PET-OMat-S (machine-learned potential) run on orthorhombic MgSiN2 [Pna21], +1.6% biaxial strain in the (001) plane, other dimensions held finished: strain energy per atom = 7.269 meV/atom, average in-plane stress (tensile positive) = 6.490 GPa
rev-vdW-DF2 run on TiPbS2Se2 [P3m1] finished: atomic volume = 23.2 A^3/atom
PBE+U run on InCu2ScO4 [C2/m], (100) plane strained biaxially by +1.2% finished: strain energy per atom = 2.279 meV/atom, average in-plane stress (tensile positive) = 2.161 GPa
EAM (force field) run on AlCu [P-1], +2% uniaxial strain along [001] finished: strain energy per atom = 3.146 meV/atom, applied uniaxial stress (σ > 0 for tension) = 3.558 GPa
PET-OMAD-S (machine-learned potential) run on α-cristobalite SiO2 finished: energy difference ΔE with respect to the C2/c phase = -1.45 meV/atom
PBE+D3 run on LiH4GaO4 [P2/m] finished: formation energy per atom = -1.39 eV atom⁻¹
PET-OMat-S (machine-learned potential) run on SiGe [Pmma] finished: lowest optical phonon frequency at Γ (imaginary shown as negative) = 101.9 cm-1
GLLB-SC run on PbSi5C6 [P3m1] finished: hole effective mass (harmonic mean over directions) = 0.698 m_0
PBE+U run on GdNiZn2Al2 [Cmcm] finished: formation energy per atom = -0.36 eV atom⁻¹
Stillinger-Weber (force field) run on zinc-blende ZnS, -2.4% axial strain along [110] at fixed cross-section finished: strain energy per atom = 4.934 meV/atom, applied uniaxial stress (σ > 0 for tension) = -3.806 GPa
DFT (PBEsol) run on Ni3Co3FeHf [P4mm] finished: near-Fermi-level density of states (DOS, window half-width ≈ 0.2 eV) = 0.842 states/eV per atom, spin polarization near the Fermi level = -61.37 %, maximum site-projected spin moment = 2.831 μ_B
DFT (PBE) run on Sn2Ni3Y [P-62m] finished: formation energy per atom = -0.45 eV atom⁻¹
rigid-ion Morse (force field) run on SnSi3O8 [C2/m], [100]–[010] shear strain: +1.5% finished: strain energy per atom = 0.847 meV/atom, τ_shear = 1.962 GPa
HSE06@PBE run on AlGaN2 [P3m1], P3m1 configuration, 25% heteroatomic pairs finished: calculated energy gap = 3.88 eV
DFT (PBE) run on Ge2InSbTe5 [Cm], +3% biaxial strain in the (100) plane finished: lattice parameter along the a axis = 13.47 Å, lattice constant b = 6.273 Å, lattice constant c = 10.07 Å, mass density = 5.461 g/cm^3, average nearest-neighbor distance ⟨d_NN⟩ = 2.802 Å, shortest Ge nearest-neighbour distance = 2.734 Å; vs measured: unstrained Ge2InSbTe5 (trigonal, P-3m1): density 6.4356 g/cm³ (X-ray density from lattice parameters)
DFT (PBE) run on ZrHfCo4Si4 [C2/m], (100) plane strained biaxially by +2% finished: lattice parameter along the a axis = 10.22 Å, lattice constant b = 3.809 Å, lattice constant c = 7.620 Å, mass density = 7.456 g/cm^3, average nearest-neighbor distance ⟨d_NN⟩ = 2.385 Å, shortest Si nearest-neighbour distance = 2.247 Å
DFT (PBE) run on NbSiAs [P4/nmm] finished: lowest optical phonon frequency at Γ (imaginary shown as negative) = 100.5 cm-1
DFT-LDA run on WMo [Cmme], -0.8% biaxial strain in the (001) plane (remark: doubtful) finished: strain energy per atom = 3.104 meV/atom
r2SCAN meta-GGA run on MoIrO5 [Amm2] (remark: doubtful: it includes the strain energy of another functional's geometry) finished: formation energy per atom = -1.42 eV atom⁻¹
DFT (PBE) run on MgCd3Se2Te2 [P3m1] finished: compression modulus = 39 GPa
r2SCAN meta-GGA run on CdHg4S5 [I-4m2] finished: atomic volume = 25.9 A^3/atom
r2SCAN meta-GGA run on MgZnO2 [R-3m] (remark: doubtful) finished: hole effective mass (harmonic mean over directions) = 1.189 m_0
PBE+U run on Li2TmNiO4 [P3121] finished: formation energy per atom = -2.26 eV atom⁻¹
PW91 run on AlBN2 [P3m1], (0001) plane strained biaxially by +3% finished: atomic volume = 8.8 A^3/atom